Calculations on Hf$_2$Pb$_3$C$_3$Sn$_2$ (space group R3m, rhombohedral) (at 4 GPa) with DFT-LDA yield a mean atomic volume of 19.6 Å³ per atom.
Calculations on AgNaClBr (space group P3m1, trigonal) with DFT (PBEsol) yield an electron effective mass m* of 0.34 m0.
Calculations on ordered MgSn$_{0.5}$Si$_{0.25}$Ge$_{0.25}$O$_3$ (space group R3, rhombohedral) with r²SCAN+rVV10 yield an electron effective mass m* of 0.37 m0.
With DFT (PBEsol), we obtain for ordered Sn$_{0.5}$Ge$_{0.25}$Si$_{0.25}$O$_2$ (space group Cmmm, orthorhombic) a longest Sn bond length in the first coordination shell of 2.079 Å.
With WC, we obtain for L12 MnPd$_3$ a net magnetization of 1.11 μB per atom.
With DFT (PBE), we obtain for Ba2ZrTiO6 (space group Fm-3m) (+1.5% biaxial strain in the (001) plane) a crystallographic density D$_x$ of 5.925 g/cc, a nearest-neighbor distance averaged over all atoms of 2.204 Å, a minimum first-shell distance around O of 1.977 Å, a longest O bond length in the first coordination shell of 2.145 Å and a strain perpendicular to the (001) plane of -0.913 %.
Calculations on Co$_2$PBr (space group P$\bar{6}$m2, hexagonal) (-1.5% (0001) biaxial strain) with DFT (PBE) yield a strain perpendicular to the (0001) plane of 1.090 %.
With DFT-LDA, we obtain for a free-standing 2D crystal of NbS$_2$ an electronic density of states near the Fermi level (within about 0.2 eV) of 0.597 states/eV per atom.
With DFT (r2SCAN), we obtain for Y2Sc5N7 (space group R-3m) (-1.5% biaxial strain in the (0001) plane) an E$_{strained}$ − E$_{unstrained}$ of 8.536 meV/atom and an avg. in-plane stress (+ = tension) of -7.204 GPa.
With DFT (PBE), we obtain for MoO2 (space group Pbcn) (at 5 GPa) an electronic density of states near the Fermi level (within about 0.4 eV) of 0.379 states/eV per atom and a ΔH relative to the rutile-type structure of -156.2 meV/atom.
Calculations on wurtzite InAs with DFT-LDA yield a bulk elastic modulus of 61 GPa. Experiment gives InAs (F-43m) a bulk modulus of 58 GPa (300 K).
Calculations on ordered InP$_{0.25}$Sb$_{0.75}$ (space group P3m1, trigonal) (+1.6% (0001) biaxial strain) with vdW-DF2 yield a mean atomic volume of 38.6 Å³ per atom.
With DFT (r2SCAN), we obtain for NbN (space group P6$_3$mc, hexagonal) (at 9 GPa) an electronic density of states near the Fermi level (within about 0.2 eV) of 0.242 states/eV per atom and a mean Fermi speed of 3.264 10⁵ m/s.
Calculations on Ba$_2$ZnSb$_2$ (space group Ibam, orthorhombic) (lattice parameters set to Ba$_2$ZnBi$_2$ values) with PBE+D4 yield a calculated band gap of 0.31 eV.
Calculations on CoFe (space group R$\bar{3}$m, rhombohedral) with DFT (r2SCAN) (remark: doubtful: it includes the strain energy of another functional's geometry) yield a formation energy of 0.03 eV atom⁻¹.
With DFT (PBE), we obtain for KNbO$_2$S (space group P4mm, tetragonal) an elastic stiffness coefficient c$_{11}$ of 154.6 GPa, an elastic stiffness coefficient c$_{12}$ of 71.54 GPa, an elastic stiffness coefficient c$_{13}$ of 34.95 GPa, an elastic stiffness coefficient c$_{33}$ of 55.56 GPa and an elastic stiffness coefficient c$_{44}$ of -0.71 GPa.
Calculations on MoSiC$_2$ (space group P3m1, trigonal) (at 4 GPa) with DFT (PBEsol) yield a lattice parameter a of 3.077 Å, a lattice parameter c of 10.94 Å, a crystallographic density D$_x$ of 5.481 g/cc, a nearest-neighbor distance averaged over all atoms of 1.915 Å, a minimum first-shell distance around C of 1.870 Å and a longest C bond length in the first coordination shell of 2.088 Å.
Calculations on ordered Ge$_{0.125}$Si$_{0.875}$ (space group Cmm2, orthorhombic) (at 1.5 GPa) with hybrid DFT (HSE06) yield a calculated band gap of 0.76 eV.
With r²SCAN+D3(BJ), we obtain for PtPdTe$_2$S$_2$ (space group Pm, monoclinic) a minimum first-shell distance around S of 2.429 Å and a longest S bond length in the first coordination shell of 2.600 Å.
Calculations on NiS (space group Fm$\bar{3}$m, cubic) (ε_[111] = +1.5%, uniaxial) with DFT (PBE) (remark: doubtful) yield an electronic density of states near the Fermi level (within about 0.4 eV) of 0.678 states/eV per atom.
With DFT (PBEsol), we obtain for zinc-blende Sn$_{0.5}$Ge$_{0.5}$ a mean atomic volume of 28.8 Å³ per atom.
With DFT (PBE), we obtain for Mn$_6$RuPtO$_2$ (space group P4/mmm, tetragonal) an electronic density of states near the Fermi level (within about 0.2 eV) of 0.716 states/eV per atom, a spin polarisation of the electronic states near the Fermi level of 22.45 % and a maximum local spin moment of 3.522 μB.
Calculations on In$_4$Al$_2$N$_3$P$_3$ (space group Cm, monoclinic) with SevenNet-l3i5 (machine-learned potential) yield a mean atomic volume of 18.7 Å³ per atom.
Calculations on MnFeNi$_2$ (space group P4/mmm, tetragonal) with MACE-MPA-0 (machine-learned potential) (remark: not the ground state) yield an elastic stiffness coefficient c$_{44}$ of 134.5 GPa, a Poisson's ratio (Hill) of 0.252, a longitudinal wave velocity of the polycrystalline aggregate of 6.019 km s⁻¹, a transverse elastic wave velocity in the polycrystal of 3.468 km s⁻¹ and a θ$_D$ from elastic constants of 506.9 K.
With DFT (PBEsol), we obtain for a sheet of Ta2PdSe6 (-0.8% uniaxial strain in its plane, at right angles to a shortest lattice vector) an electronic density of states near the Fermi level (within about 0.2 eV) of 0.172 states/eV per atom, an E$_{strained}$ − E$_{unstrained}$ of 0.592 meV/atom and a uniaxial stress as force per unit width (positive for tension) of -0.642 N/m.
With PBE+D3(BJ), we obtain for Mo2Se3Te (space group P3m1) (+1.5% biaxial strain in the (0001) plane, other dimensions held) a lowest zone-center optical phonon frequency (negative if imaginary) of 28.12 1/cm.
Calculations on Hg$_3$S$_2$Te (space group I$\bar{4}$m2, tetragonal) with PET-OMAD-S (machine-learned potential) yield a bulk elastic modulus of 51 GPa.
With DFT (PBEsol), we obtain for FeIr$_3$Sn$_4$ (space group R3, rhombohedral) (remark: not the ground state) a mean atomic volume of 16.9 Å³ per atom.
Calculations on Sc$_2$Ge$_2$Te$_5$ (space group P$\bar{3}$m1, trigonal) (ε_[0001] = -2.4%, uniaxial) with rev-vdW-DF2 yield a lattice parameter a of 4.192 Å, a lattice parameter c of 16.65 Å, a crystallographic density D$_x$ of 5.721 g/cc, a nearest-neighbor distance averaged over all atoms of 2.911 Å, a minimum first-shell distance around Ge of 2.955 Å and a longest Ge bond length in the first coordination shell of 2.986 Å.
Calculations on LiAgSe (space group P2$_1$, monoclinic) (+1.5% (001) biaxial strain) with PBEsol+D3 yield a calculated band gap of 0.00 eV.
With DFT (r2SCAN), we obtain for CdCu$_3$O$_4$ (space group P3m1, trigonal) (remark: doubtful: it includes the strain energy of another functional's geometry) a formation energy of -0.63 eV atom⁻¹.
Calculations on CdSe (space group Fm$\bar{3}$m, cubic) with DFT (PBEsol) yield a mean Fermi speed of 4.367 10⁵ m/s, an isotropic shear modulus μ (Hill approximation) of 30.35 GPa, an E$_{VRH}$ of 79.73 GPa, an elastic stiffness coefficient c$_{11}$ of 124.6 GPa, an elastic stiffness coefficient c$_{12}$ of 44.72 GPa and an elastic stiffness coefficient c$_{44}$ of 25.22 GPa. In experiments on CdSe (P63mc), the shear modulus is 15.3 GPa and the Young's modulus is 50 GPa.